Computed values

## CsAuO [I4/mmm]
r2SCAN results
crystal density: 7.09 g/cm³
energy above the lowest-energy combination of other phases: -76 meV atom⁻¹
cohesive energy of the solid: 3.26 eV per atom
experimental value: CsAuO (tetragonal, KAgO type, I-4): density 7.26 g/cm³ (directly measured density)

## Y5Ni4 [Immm]
r2SCAN results
crystal density: 5.80 g/cm³
energy above the lowest-energy combination of other phases: 20 meV atom⁻¹
cohesive energy of the solid: 4.67 eV per atom
density of states at the Fermi level: 0.77 per eV per atom

## NaTlPo [Pnma]
r2SCAN+rVV10 results
crystal density: 7.34 g/cm³
cohesive energy of the solid: 2.57 eV per atom

## PbCo(TeO3)2 [P21/c]
r2SCAN+U results
crystal density: 6.90 g/cm³

## TlAl2O2(AsO4) [I-4]
r2SCAN+rVV10 results
crystal density: 4.26 g/cm³
energy above the lowest-energy combination of other phases: 129 meV atom⁻¹
cohesive energy of the solid: 5.21 eV per atom

## Mn3Ta6O11 [P-3m1]
r2SCAN+U results
crystal density: 9.67 g/cm³
energy above the lowest-energy combination of other phases: 24 meV atom⁻¹

## Cr3Si (trichromium silicide) [Pm-3n]
PBE results
crystal density: 6.65 g/cm³
energy above the lowest-energy combination of other phases: -138 meV atom⁻¹
cohesive energy of the solid: 4.57 eV per atom
density of states at the Fermi level: 0.69 per eV per atom
experimental value: density 6.5 g/cm³ (A15)

## LiTl2AlCl6 [Fm-3m]
r2SCAN+rVV10 results
crystal density: 4.77 g/cm³
energy above the lowest-energy combination of other phases: 10 meV atom⁻¹
cohesive energy of the solid: 3.48 eV per atom

## Bi3AuSe2 [P-3m1]
r2SCAN+D4 results
crystal density: 9.72 g/cm³
energy above the lowest-energy combination of other phases: 45 meV atom⁻¹
density of states at the Fermi level: 0.40 per eV per atom

## protoenstatite (magnesium metasilicate)
r2SCAN results
crystal density: 3.10 g/cm³
energy above the lowest-energy combination of other phases: 6 meV atom⁻¹
cohesive energy of the solid: 6.04 eV per atom
experimental value: density 3.101 g/cm³ (protoenstatite, X-ray density)

## Mn2Pd4AlSb [P4/mmm]
r2SCAN results
crystal density: 9.12 g/cm³
energy above the lowest-energy combination of other phases: 39 meV atom⁻¹
cohesive energy of the solid: 4.21 eV per atom
density of states at the Fermi level: 0.34 per eV per atom

## LiMnVO4 [Cmcm]
r2SCAN results
crystal density: 3.76 g/cm³
energy above the lowest-energy combination of other phases: -2 meV atom⁻¹
cohesive energy of the solid: 5.42 eV per atom

## K4Cu2Fe4O9 [C2]
r2SCAN results
crystal density: 3.38 g/cm³
cohesive energy of the solid: 4.47 eV per atom

## Ti4Ta5Ru9 [P-3m1]
PBE results
crystal density: 12.02 g/cm³
energy above the lowest-energy combination of other phases: 5 meV atom⁻¹
cohesive energy of the solid: 7.32 eV per atom
density of states at the Fermi level: 1.05 per eV per atom

## NiTiN2 [R-3m]
r2SCAN+rVV10 results
crystal density: 6.08 g/cm³
cohesive energy of the solid: 5.81 eV per atom

## RbVTcO5 [C2/c]
r2SCAN+U results
crystal density: 4.56 g/cm³

## SmAgSb2 [P4/nmm]
PBEsol results
crystal density: 8.67 g/cm³
density of states at the Fermi level: 0.29 per eV per atom

## HfSnF6 [Fm-3m]
r2SCAN results
crystal density: 4.00 g/cm³
cohesive energy of the solid: 5.24 eV per atom

## Tl2MgSnTe4 [I-42m]
r2SCAN+rVV10 results
crystal density: 6.76 g/cm³
energy above the lowest-energy combination of other phases: -12 meV atom⁻¹
cohesive energy of the solid: 3.01 eV per atom

## beta-mercury sulfide
r2SCAN results
crystal density: 7.42 g/cm³
cohesive energy of the solid: 1.92 eV per atom
density of states at the Fermi level: 0.004 per eV per atom
experimental value: density 7.7 g/cm³ (black, cubic, 298 K), cohesive energy 95 kcal/mol (four-coordinate structure)

## Mn2O3 (manganese(III) oxide) [C2/c]
r2SCAN+U+rVV10 results
crystal density: 5.10 g/cm³
experimental value: Mn2O3 (cubic, Ia-3): density 4.81 g/cm³ (specific gravity)

## NaB2CO5 [P1]
r2SCAN results
crystal density: 1.77 g/cm³
energy above the lowest-energy combination of other phases: 51 meV atom⁻¹
cohesive energy of the solid: 6.05 eV per atom

## Ca2TaVO6 [P21/c]
PBE results
crystal density: 5.73 g/cm³
energy above the lowest-energy combination of other phases: -5 meV atom⁻¹
cohesive energy of the solid: 6.48 eV per atom
density of states at the Fermi level: 0.54 per eV per atom

## Rh2TlGa [P63/mmc]
r2SCAN results
crystal density: 11.79 g/cm³
cohesive energy of the solid: 4.16 eV per atom
density of states at the Fermi level: 0.50 per eV per atom

## K5As2O4(N3)3 [Cm]
r2SCAN+rVV10 results
crystal density: 2.53 g/cm³
energy above the lowest-energy combination of other phases: 142 meV atom⁻¹
cohesive energy of the solid: 4.02 eV per atom

## Li2MnFe2O5 [C2]
r2SCAN results
crystal density: 3.87 g/cm³
energy above the lowest-energy combination of other phases: 26 meV atom⁻¹
cohesive energy of the solid: 4.90 eV per atom

## Co2OCl2 [Fddd]
r2SCAN results
crystal density: 4.28 g/cm³
energy above the lowest-energy combination of other phases: 129 meV atom⁻¹
cohesive energy of the solid: 3.94 eV per atom

## RhSn4 [I41/acd]
r2SCAN results
crystal density: 8.26 g/cm³
energy above the lowest-energy combination of other phases: 39 meV atom⁻¹
cohesive energy of the solid: 3.90 eV per atom
density of states at the Fermi level: 0.35 per eV per atom

## Cr3Si-type V3Ge
PBE results
crystal density: 6.93 g/cm³
energy above the lowest-energy combination of other phases: -88 meV atom⁻¹
cohesive energy of the solid: 5.30 eV per atom
density of states at the Fermi level: 1.81 per eV per atom

## KMnZnSb2 [I-4m2]
r2SCAN results
crystal density: 4.77 g/cm³
energy above the lowest-energy combination of other phases: 26 meV atom⁻¹
cohesive energy of the solid: 2.51 eV per atom
density of states at the Fermi level: 0.22 per eV per atom

## BaHgTe2 [Pnma]
r2SCAN+rVV10 results
crystal density: 6.67 g/cm³
energy above the lowest-energy combination of other phases: 11 meV atom⁻¹
cohesive energy of the solid: 3.13 eV per atom

## Rb2Mo3Se7 [P321]
r2SCAN results
crystal density: 4.97 g/cm³
energy above the lowest-energy combination of other phases: 49 meV atom⁻¹
cohesive energy of the solid: 3.85 eV per atom